According to HSE06 ΔSCF on r2SCAN geometries, Sc incorporated on the Al sublattice in wurtzite AlN (charge 0, atom: N with 4 Al at 1.91 to 1.93 Å, 3.0 Å from the defect) (remark: such values missed their lab check) has a N 1s XPS chemical shift relative to the defect-free host of 0.20 eV.
According to HSE06-D3(BJ)//r2SCAN+rVV10, the reaction O-H* + Hf(NEtMe)4 → O-Hf(NEtMe)3* + HNEtMe (Hf(NEtMe)4 = tetrakis(ethylmethylamido)hafnium) at a full inhibitor layer of bis(dimethylamino)dimethylsilane (bound by SiMe2(NMe2)2 + H* → SiC4H12N* + C2H7N; 1.7 per nm²), less one molecule per cell, on a-HfO2 with a surface OH coverage of 6.7 per nm² (surface cell area 1.19 nm²) (remark: not checked against measurements; crowded by its periodic images; one patch of a glass that a learned potential made; other bonds change too) has a surface reaction barrier starting from the adsorbed state of 0.13 eV.
According to a mean-field microkinetic model on rev-vdW-DF2 (worse than guessing on published processes), thermal ALD of IrAl on Al/Ir-terminated IrAl(110) from Ir(EtCp)(cod), then Al(CH3)3, then H2 (doses: 10 Pa for 2 s then 100 Pa for 10 s then 100 Pa for 10 s, with 5 s purges, cod: 1,5-cyclooctadiene) (remark: this model missed its lab check; the model has no sink for the precursor's carbon, so any that stays limits growth; the cycles deposit an excess of the co-reactant's metal, with solid C favoured; the co-reactant alone keeps depositing its own metal) has a net Al growth per cycle at 300 °C of 1.7 atoms/nm² and a net Ir growth per cycle at 300 °C of 0.00 atoms/nm².
According to B2GP-PLYP-D3(BJ)//ωB97X-D3(BJ), the gas-phase dissociative electron attachment e⁻ + AlMe(dmae) → AlMe + dmae⁻ (dmae: 2-dimethylaminoethoxo) (remark: not checked against measurements) has a thermochemical threshold at 0 K of 2.38 eV.